Mg₃Mn₂HgS₆ in P3m1 by PET-OMat-S (machine-learned potential) (remark: not the ground state) -> bulk modulus 56 GPa
Cd₂SnSiAs₄ in I-42m by HSE12s -> bulk modulus 62 GPa
Ta₃Mn₂ in R-3m by DFT-HSE06 -> bulk modulus 227 GPa
ScRhGaAl4 in P4/mmm by PET-MAD-S 1.6 (machine-learned potential) -> bulk modulus 94 GPa
YZn₃InO₆ in R3m by SevenNet-l3i5+D3(BJ) (machine-learned potential) -> bulk modulus 121 GPa
HfCrAg in P4/nmm by DFT-PBEsol -> bulk modulus 146 GPa
Cu₂Al₂S₃O in Pm by DFT-PBEsol -> bulk modulus 91 GPa
RbZn₂AlS₄ in I-42m by PET-MAD-S 1.6+D3(BJ) (machine-learned potential) -> bulk modulus 51 GPa
Cu₂Ni₂AgAuIn₄ in Cm by PET-OMat-S (machine-learned potential) -> bulk modulus 88 GPa
Ba₃SrNi₄Si₄ in I4mm by DFT-PBEsol -> bulk modulus 25 GPa
NbMoPt₆ in P-6m2 by DFT-PBEsol -> bulk modulus 289 GPa
Na₂PbSe₂ in P-3m1 by PET-OMAD-S (machine-learned potential) -> bulk modulus 33 GPa
RbPdO6Br in P312 by DFT (LDA) -> bulk modulus 68 GPa
Mg₂La₃ScZr₂O₂ in Fmmm by MACE-MPA-0 (machine-learned potential) -> bulk modulus 75 GPa
Hg4Zn4Se5S3 in P1 by Stillinger-Weber (force field) -> bulk modulus 67 GPa
NbS in P-6m2 by PET-OMAD-S (machine-learned potential) -> bulk modulus 171 GPa